DFT results

The (110) surface of Ta5VMo4 (P4/mmm) (9.0 Å film) was studied in HSE06, where its WF equals 4.76 eV.